Calculated properties

r2SCAN gives monoclinic ordered HfSe1.5S1.5 [Pm] a powder SHG coefficient of 32.2 pm/V, a largest second-harmonic generation d coefficient for all-parallel polarisations of 76.4 pm/V and a Miller's ratio of 0.108 pm/V.
r2SCAN predicts that tetragonal Ga2SiSe [I-42d] has a powder SHG coefficient of 87.2 pm/V, a largest second-harmonic generation d coefficient for all-parallel polarisations of 119 pm/V and a Miller's ratio of 0.086 pm/V.
r2SCAN predicts that MgAl2Se4 [I-4] has a powder SHG coefficient of 8.04 pm/V, a largest second-harmonic generation d coefficient for all-parallel polarisations of 11.0 pm/V and a Miller's ratio of 0.127 pm/V.
r2SCAN gives alpha-UOF4 a powder SHG coefficient of 2.20 pm/V, a largest second-harmonic generation d coefficient for all-parallel polarisations of 3.35 pm/V and a Miller's ratio of 0.566 pm/V.
r2SCAN gives Cu3TaTeSe3 [R3m] a powder SHG coefficient of 11.4 pm/V, a largest second-harmonic generation d coefficient for all-parallel polarisations of 19.0 pm/V and a Miller's ratio of 0.052 pm/V.
r2SCAN gives monoclinic SbBO3 [Cc] a powder SHG coefficient of 4.54 pm/V, a largest second-harmonic generation d coefficient for all-parallel polarisations of 6.41 pm/V and a Miller's ratio of 0.264 pm/V.
r2SCAN gives BiZn2ScO6 [R3] a powder SHG coefficient of 8.74 pm/V, a largest second-harmonic generation d coefficient for all-parallel polarisations of 12.1 pm/V and a Miller's ratio of 0.133 pm/V.
r2SCAN predicts that rhombohedral Mg3Ga2Se6 [R3] has a powder SHG coefficient of 12.0 pm/V, a largest second-harmonic generation d coefficient for all-parallel polarisations of 16.1 pm/V and a Miller's ratio of 0.158 pm/V.
r2SCAN gives rhombohedral Mg2ZrSnO6 [R3] a powder SHG coefficient of 2.25 pm/V, a largest second-harmonic generation d coefficient for all-parallel polarisations of 4.51 pm/V and a Miller's ratio of 0.098 pm/V.
r2SCAN predicts that BaSrMgSb2 [Cmc21] has a powder SHG coefficient of 7.93 pm/V, a largest second-harmonic generation d coefficient for all-parallel polarisations of 12.5 pm/V and a Miller's ratio of 0.018 pm/V.
r2SCAN predicts that hexagonal CdS [P63mc] has a powder SHG coefficient of 8.21 pm/V, a largest second-harmonic generation d coefficient for all-parallel polarisations of 14.5 pm/V and a Miller's ratio of 0.094 pm/V.
r2SCAN predicts that trigonal ordered Mg0.5Cd0.5S [P3m1] has a powder SHG coefficient of 3.67 pm/V, a largest second-harmonic generation d coefficient for all-parallel polarisations of 5.11 pm/V and a Miller's ratio of 0.086 pm/V.
r2SCAN gives monoclinic Ca4SmO(BO3)3 [Cm] a powder SHG coefficient of 1.53 pm/V, a largest second-harmonic generation d coefficient for all-parallel polarisations of 2.27 pm/V and a Miller's ratio of 0.180 pm/V.
r2SCAN predicts that trigonal SnGeSiO6 [P312] has a powder SHG coefficient of 0.27 pm/V, a largest second-harmonic generation d coefficient for all-parallel polarisations of 0.39 pm/V and a Miller's ratio of 0.012 pm/V.
r2SCAN gives cubic ordered Mg0.25Cd0.75O [P-43m] a powder SHG coefficient of 26.7 pm/V, a largest second-harmonic generation d coefficient for all-parallel polarisations of 36.4 pm/V, a refr. index of 2.203 and a Miller's ratio of 0.467 pm/V.
r2SCAN predicts that tetragonal AgCu2TaSe4 [P-42m] has a powder SHG coefficient of 5.08 pm/V, a largest second-harmonic generation d coefficient for all-parallel polarisations of 6.94 pm/V and a Miller's ratio of 0.036 pm/V.
r2SCAN predicts that tetragonal ordered MgTe0.75Se0.25 [P-4m2] has a powder SHG coefficient of 6.85 pm/V, a largest second-harmonic generation d coefficient for all-parallel polarisations of 9.36 pm/V and a Miller's ratio of 0.122 pm/V.
r2SCAN predicts that hexagonal CaY4Si3O13 [P63] has a powder SHG coefficient of 0.12 pm/V, a largest second-harmonic generation d coefficient for all-parallel polarisations of 0.28 pm/V and a Miller's ratio of 0.009 pm/V.
r2SCAN predicts that AgHg2AlS4 [I-42m] has a powder SHG coefficient of 32.3 pm/V, a largest second-harmonic generation d coefficient for all-parallel polarisations of 44.2 pm/V and a Miller's ratio of 0.152 pm/V.
r2SCAN gives orthorhombic RbNaMgP2O7 [Cmc21] a powder SHG coefficient of 0.39 pm/V, a largest second-harmonic generation d coefficient for all-parallel polarisations of 0.57 pm/V and a Miller's ratio of 0.234 pm/V.
r2SCAN gives chalcopyrite CuBS2 a powder SHG coefficient of 6.23 pm/V, a largest second-harmonic generation d coefficient for all-parallel polarisations of 8.51 pm/V and a Miller's ratio of 0.020 pm/V.
r2SCAN predicts that trigonal Y3Ga5SnO14 [P321] has a powder SHG coefficient of 1.62 pm/V, a largest second-harmonic generation d coefficient for all-parallel polarisations of 2.34 pm/V and a Miller's ratio of 0.079 pm/V.
r2SCAN gives PbZr3O8 [I-42m] a powder SHG coefficient of 1.15 pm/V, a largest second-harmonic generation d coefficient for all-parallel polarisations of 1.58 pm/V and a Miller's ratio of 0.013 pm/V.
r2SCAN predicts that orthorhombic PtSiS [Pca21] has a powder SHG coefficient of 3.04 pm/V, a largest second-harmonic generation d coefficient for all-parallel polarisations of 7.03 pm/V and a Miller's ratio of 0.002 pm/V.